Calculated properties

compound  symmetry  functional  magnetic moment per atom [Bohr magnetons per atom]
LaBi2SbO6  Cmc21  PBEsol  0.0
Br2F4SnTl2  C2/m, no. 12  r2SCAN+rVV10  0.0
Cu2CdTiSe4  P-42m  r2SCAN+rVV10  0.0
GaGe2Te  R3m, no. 160  r2SCAN+D4  0.0
O6Se2Ti  P-3, no. 147  r2SCAN+rVV10  0.0
Ca8F12O36Si17  P2, no. 3  r²SCAN  0.0
KNi2S3  R-3m, no. 166  r²SCAN  0.0
stannite copper cadmium germanium selenide  -  r2SCAN+rVV10  0.0
CrIn3O6  P1, no. 1  r2SCAN+U  0.3
Na2O6TeZr  P21/c, no. 14  r²SCAN  0.0
ClF2SnTl  Amm2, no. 38  rev-vdW-DF2  0.0
Mn5Si3-type Zr5Si3  P63/mcm  r²SCAN  0.0
Ba2O6SnTi  Fm-3m, no. 225  r2SCANh  0.0
HfMgN2  I41/amd, no. 141  r²SCAN  0.0
GeLa2Ni  Amm2, no. 38  r²SCAN  0.0
BO3Sb  Pc, no. 7  rev-vdW-DF2  0.0